First-principles data

Calculations on B on Al's site next to C on N's site in wurtzite AlN (P63mc) (charge +2, spin 1/2, about Cs symmetry, nucleus: N with 1 B at 1.51 Å and 3 Al at 1.92 to 2.00 Å, 2.57 Å from the atom with the most spin, mean of 2 alike) with PBEsol on HSE06 geometries yield an isotropic ¹⁴N hyperfine coupling a of 4.83 MHz, an axial ¹⁴N hyperfine coupling b (A∥ = a + 2b) of 1.52 MHz and a net spin on the atom (in its Voronoi cell) of 0.027 electrons.